First-principles data

Within r²SCAN, the (110) Au3Hf2 surface (I4/mmm, tetragonal) (9.8 Å slab) is found to have a surface formation energy of 1.35 J/m^2.

The (311) surface of L12 PtNi3 (Pm-3m) (4.3 Å film) was studied in PET-OMat-S (machine-learned potential), where its surface formation energy equals 2.15 J/m^2.

the (11-20) Ni3CoFe3 surface (R3m, rhombohedral) (4.9 Å slab) was studied in r²SCAN, where its surface formation energy equals 2.34 J/m^2.

Within HSEsol, the (010) surface of Ga3NPAs (Imm2) (5.5 Å film) (remark: doubtful: it includes the strain energy of another functional's geometry) is found to have a surface formation energy of 0.92 J/m^2.